DFT results

r2SCAN meta-GGA gives Tl2RbAsF6 (space group Fm-3m) (on the lattice of Cs2RbAsF6) an onset of strong absorption (10 per μm) of 5.577 eV, a reflectance at 589 nm of 7.968 %, a refractive index at 589 nm of 1.787, an extinction coefficient at 589 nm of 0.000, a refractive index at 193 nm of 1.777 and an extinction coefficient at 193 nm of 1.125.

r2SCAN meta-GGA predicts that CdPd₂ (space group C2/m, #12) has a density of 11.09 g/cm³, a mean distance to the nearest neighbour of 2.764 Å, a lattice constant a of 8.515 Å, a lattice constant b of 4.186 Å, a lattice constant c of 5.589 Å and a β of the conventional cell of 102.0 °.

r2SCAN meta-GGA predicts that BiCoRh₂ (space group I4/mmm, #139) has an energy of formation of 0.06 eV per atom.

HSE06 hybrid DFT gives CaF₆Ge (space group P3̄1c, #163) an onset of strong absorption (10 per μm) of 9.519 eV, a reflectance at 589 nm of 2.574 %, a refractive index at 589 nm of 1.382, an extinction coefficient at 589 nm of 0.000, a refractive index at 193 nm of 1.444 and an extinction coefficient at 193 nm of 0.000.

GGA-PBEsol gives NbPtCu4 (space group F-43m) a density of states within about 0.2 eV of the Fermi level of 0.602 states/eV per atom.

GGA-PBEsol gives CoGe₂NiSi₂ (space group R3m, #160) (under 7.5 GPa) a volume of 13.1 Å³ per atom.

r2SCAN meta-GGA gives LuMg₃N₃O₃Sc₂ (space group C2/m, #12) a lattice constant a of 9.859 Å, a lattice constant b of 4.481 Å, a lattice constant c of 6.269 Å, a density of 5.381 g/cm³, a mean distance to the nearest neighbour of 2.183 Å and a β of the conventional cell of 107.6 °.

LDA (VWN) gives Al₆MnSn₂ (space group P6̄2m, #189) a density of states within about 0.2 eV of the Fermi level of 0.330 states/eV per atom, a spin polarisation near the Fermi level of -2.22 % and a largest spin moment on one atom of 0.508 μB.